Calculated properties

compound, space group, method, result, observed
L12 Pd3Ag, -, r2SCAN, "density of states within about 0.2 eV of the Fermi level 0.992 states/eV per atom; Drude plasma energy (mean over directions) 6.626 eV; resistivity times mean free path, ρλ (mean over directions) 6.786 10⁻¹⁶ Ω m²", -
SeO2, #26, HSE06+D3, lattice constant a 5.071 Å; lattice constant b 4.499 Å; lattice constant c 7.813 Å; density 4.136 g/cm³; mean distance to the nearest neighbour 1.676 Å; shortest distance from O to its first shell of neighbours 1.617 Å, "SeO2 (selenolite, P42/mbc): density 4.162 g/cm³"
Cu3TaSeS2Te, #8, PET-OMat-S (machine-learned potential), shear modulus (Hill average) 23.40 GPa; Young's modulus (Hill average) 57.76 GPa; highest zone-centre vibration of the computed cell 394.0 cm⁻¹; energy of mixing from Cu3TaS3Te and Cu3TaSe3Te in the R3m structure -0.364 meV/atom; Poisson's ratio (Hill average) 0.234; longitudinal speed of sound in a polycrystal 3.408 km/s, -
ordered In0.4Ga0.6As, #44, GFN1-xTB (tight binding), shear modulus (Hill average) 24.08 GPa; Young's modulus (Hill average) 63.66 GPa; Poisson's ratio (Hill average) 0.322; Vickers hardness (empirical estimate) 3.636 GPa; longitudinal speed of sound in a polycrystal 4.085 km/s; transverse speed of sound in a polycrystal 2.094 km/s, -